When monoclinic niobium tungsten oxide (NbWO4) [P21/c, monoclinic] is calculated with GGA-PBE, the shortest bond length from Nb to its first coordination sphere is 2.069 Å and the distance from niobium to the furthest atom in its first coordination sphere is 2.118 Å.